When NbGaBa2O6 (space group P4/mmm) is calculated with PBEsol (remark: doubtful), the harmonic mean of the directional hole effective masses is 1.444 m_0.

When Sr2ZrO2S2 (space group I4/mmm) is calculated with r2SCAN, the harmonic mean of the directional hole effective masses is 0.542 m_0 and the median of the energy distribution of optical transitions is 7.046 eV.

We ran PBEsol on Ti2LaCsO6 (space group P4/mmm) (remark: doubtful) and found that its harmonic mean of the directional hole effective masses is 1.699 m_0.

When monoclinic ZrO2 (space group P21/c) is calculated with r2SCAN (remark: doubtful), the harmonic mean of the directional hole effective masses is 2.644 m_0.

When Ba2BiTaO6 (space group Amm2) is calculated with PBEsol (remark: doubtful), the harmonic mean of the directional hole effective masses is 0.384 m_0.

We ran PBEsol on ordered CaTe0.8Se0.2 (space group C2/m) and found that its harmonic mean of the directional hole effective masses is 0.333 m_0.

We ran PBEsol on CdAgCsS2 (space group P2/c) (remark: doubtful: it relaxed to a cell whose proportions differ from the given one's by over 8%) and found that its harmonic mean of the directional hole effective masses is 0.901 m_0.

We ran r2SCAN on TiZnF6 (space group R-3) (remark: doubtful) and found that its harmonic mean of the directional hole effective masses is 2.051 m_0.

We ran vdW-DF3-opt1 on CdCN2 (space group R-3m) (-0.8% equibiaxial strain in (0001)) (remark: doubtful) and found that its harmonic mean of the directional hole effective masses is 0.798 m_0.

We ran TM on GePtO4 (space group I41md) and found that its harmonic mean of the directional hole effective masses is 1.848 m_0.

We ran r2SCAN on Zn4Cd2S5Se (space group P3m1) and found that its harmonic mean of the directional hole effective masses is 0.487 m_0.

We ran r²SCAN+rVV10 on Ga2In2P3As (space group Pm) and found that its harmonic mean of the directional hole effective masses is 0.170 m_0.